Formula & Case & Functional & Remark & Result \\
\hline
a bilayer of PtSSe (Se-Pt-S from the bottom) on PtSSe (S-Pt-Se from the bottom) in AbC BcA stacking & sites lettered from the bottom, anions in capitals & HSE06 on r2SCAN+rVV10 geometries & not checked against measurements & highest valence-band energy minus the top-side vacuum energy, at 0.25 of the way from the Γ point to the K point -6.692 eV; projected weight of the highest-energy valence band state on layer 1 from the bottom 50 %; projected weight of the highest-energy valence band state on layer 2 from the bottom 50 %; E$_{C}$ − E$_{vac}$,top at 0.80 of the Γ→K path -4.879 eV; fraction of the CBM probability density in layer 1 from the bottom 50 %; fraction of the CBM probability density in layer 2 from the bottom 50 % \\
a parallel bilayer of MgI2 in AbC AbC stacking & sites lettered from the bottom, anions in capitals & DFT-LDA & not checked against measurements & E$_{v}$ vs. top-surface vacuum level -6.440 eV; conduction band minimum relative to the top vacuum level -2.983 eV \\
a 6-layer stack of WSe2 in AbA BcB CaC AbA BcB AbA stacking & sites lettered from the bottom, anions in capitals & HSE06 on r2SCAN+rVV10 geometries & not checked against measurements & zone-center VBM energy with the top-side vacuum level set to zero -5.232 eV; projected weight of the highest-energy valence band state on layer 1 from the bottom 0.00 %; projected weight of the highest-energy valence band state on layer 2 from the bottom 3 %; projected weight of the highest-energy valence band state on layer 3 from the bottom 14 %; projected weight of the highest-energy valence band state on layer 4 from the bottom 35 %; projected weight of the highest-energy valence band state on layer 5 from the bottom 38 % \\
bilayer of GaSe-type Ga2SeTe (Te-Ga-Ga-Se from the bottom) on SnSe2 in AbC BccB stacking & stacking listed bottom to top, anions in uppercase, layers strained to a common in-plane lattice constant & HSE06 on r2SCAN+rVV10 geometries & not checked against measurements & zone-center VBM energy with the top-side vacuum level set to zero -5.688 eV; projected weight of the highest-energy valence band state on layer 1 from the bottom 0.00 %; projected weight of the highest-energy valence band state on layer 2 from the bottom 100 %; E$_{CBM}$(M) − E$_{vac}$ (top side) -5.383 eV; fraction of the CBM probability density in layer 1 from the bottom 97 %; fraction of the CBM probability density in layer 2 from the bottom 3 % \\